Calculated properties

r2SCAN+rVV10 gives C12H12CuN10O6 (space group P-1) an on-site magnetic moment m_Cu of 0.64 Bohr magnetons.